| Crystal | Symmetry | System | Method | Remark | Formation energy E_f [eV] |
|---|---|---|---|---|---|
| Na16Ba6N | Im-3m | neutral H interstitial, 46-atom cell, from the pure elements | HSE06 hybrid DFT | doubtful: it includes the strain energy of another functional's geometry | -0.79 |
| SiSn | Fmmm | neutral Li interstitial, 48-atom cell, Si-rich | DFT-LDA | doubtful: it includes the strain energy of another functional's geometry | -0.50 |
| SrMgIrO6 | #149 | neutral Mg self-interstitial, 27-atom simulation cell, with respect to the elemental phases | DFT (PBEsol) | - | -5.16 |
| Mo8P5 | #6 | neutral missing P atom (site 3 of 5), Mo-rich case, periodic cell with 26 atoms | HSE06 hybrid DFT | doubtful: it includes the strain energy of another functional's geometry | 2.08 |
| HfCu2Al | #194 | neutral Cu self-interstitial, 32-atom simulation cell, with respect to the elemental phases | DFT (PBEsol) | - | 0.25 |
| Mn4FeGe3 | #162 | neutral Fe-on-Ge antisite, 32-atom simulation cell, with respect to the elemental phases | MACE-MPA-0 (machine-learned potential) | - | 1.05 |
| CsCu3S2 | #164 | neutral missing S atom, 36-atom simulation cell, with respect to the elemental phases | r2SCAN+rVV10 | - | 3.38 |
| La2Rh3Ge | #166 | neutral missing Rh atom, 24-atom simulation cell, with respect to the elemental phases | SevenNet-l3i5 (machine-learned potential) | - | 1.61 |
| AuInSn | #186 | neutral missing In atom, 24-atom simulation cell, with respect to the elemental phases | TM | doubtful: it includes the strain energy of another functional's geometry | 0.85 |
| CaFeB | P4/nmm | neutral Ca interstitial, 24-atom cell, from the pure elements | SCAN+rVV10 | doubtful: it includes the strain energy of another functional's geometry | 2.94 |
| ZrNbRu2 | #225 | neutral Ru-on-Nb antisite, 32-atom simulation cell, with respect to the elemental phases | DFT (PBEsol) | - | 0.69 |
| Ti6CN | #163 | neutral N self-interstitial, 48-atom simulation cell, with respect to the elemental phases | PET-OMat-S (machine-learned potential) | - | -3.84 |
| NiCr2TiO6 | #146 | neutral missing O atom (site 2 of 2), 40-atom simulation cell, with respect to the elemental phases | r2SCAN meta-GGA | doubtful: the run may have ended in a false, metastable or unconverged electronic or spin state | 5.54 |
| Rb2GeF6 | P63mc | neutral F vacancy (5-fold site), 36-atom cell, from the pure elements | DFT (PBEsol) | - | 4.99 |
| MgAl2Se4 | #82 | neutral missing Mg atom, 35-atom simulation cell, with respect to the elemental phases | r2SCAN meta-GGA | - | 5.17 |
| InGa3As4 | Pmm2 | neutral As-on-Ga antisite (site 1 of 2), 32-atom cell, from the pure elements | r2SCAN meta-GGA | - | 2.33 |
| K2AgVCl6 | P-3m1 | neutral Cl vacancy, 30-atom cell, from the pure elements | DFT (PBEsol) | - | 2.12 |
| CsH4MnO2F4 | C2/c | neutral H vacancy (site 2 of 2), 24-atom cell, from the pure elements | HSE06 hybrid DFT | doubtful: it includes the strain energy of another functional's geometry | 2.41 |
| PdNb2S6 | #12 | neutral Pd-on-S antisite (site 2 of 3), 27-atom simulation cell, with respect to the elemental phases | DFT-LDA | doubtful: it includes the strain energy of another functional's geometry | 2.18 |
| Ca2Rh3P | #166 | neutral missing Rh atom, 24-atom simulation cell, with respect to the elemental phases | PET-MAD-S 1.6 (machine-learned potential) | - | 1.32 |
| HfGe3Si2N8 | #160 | neutral missing N atom (next to 2 Ge, 1 Hf and 1 Si), 28-atom simulation cell, with respect to the elemental phases | PET-OMat-S (machine-learned potential) | - | 2.13 |
| Si3Ge2Sn | Pm | neutral Ge vacancy (next to 1 Si and 3 Sn), 24-atom cell, from the pure elements | r2SCAN+SOC | doubtful: it includes the strain energy of another functional's geometry | 1.56 |
| SnGe | R3m | neutral Ge vacancy (site 1 of 7), 42-atom cell, Sn-rich | DFT (PBEsol) | - | 1.78 |
| Y3Pt2Zn9 | #12 | neutral missing Y atom (next to 4 Pt and 12 Zn), 28-atom simulation cell, with respect to the elemental phases | HSE06 hybrid DFT | doubtful: it includes the strain energy of another functional's geometry | 2.87 |
| ZrTi3Zn8 | #156 | neutral missing Ti atom (next to 3 Ti, 12 Zn and 1 Zr), 36-atom simulation cell, with respect to the elemental phases | MACE-MPA-0 (machine-learned potential) | - | 1.98 |
| YBiO2F2 | #115 | neutral missing Bi atom, 24-atom simulation cell, with respect to the elemental phases | r2SCAN meta-GGA | - | 4.21 |
| Mg2HfO4 | #141 | neutral Mg-on-Hf antisite, 28-atom simulation cell, with respect to the elemental phases | r2SCAN meta-GGA | doubtful: two programs disagree under PBEsol | 8.19 |
| La2PAs | P4/mmm | neutral P interstitial, 32-atom cell, from the pure elements | r2SCAN meta-GGA | doubtful: it includes the strain energy of another functional's geometry | 1.84 |
| La6SiGe2Se3 | C2/m | neutral La vacancy (next to 1 Ge, 3 Se and 2 Si), 36-atom cell, from the pure elements | PET-OMat-S (machine-learned potential) | - | 4.63 |
| Sn2Ge3 | #80 | neutral missing Ge atom (next to 2 Ge and 2 Sn), Sn-rich case, periodic cell with 30 atoms | r2SCAN meta-GGA | - | 1.83 |
| Ca2MnPd3As4 | P-4m2 | neutral Mn-on-Pd antisite (4-fold site), 30-atom cell, from the pure elements | SevenNet-0 (machine-learned potential) | - | 0.67 |
| TiIrGe | #187 | neutral C at an interstitial site, 36-atom simulation cell, with respect to the elemental phases | r2SCAN meta-GGA | - | 1.70 |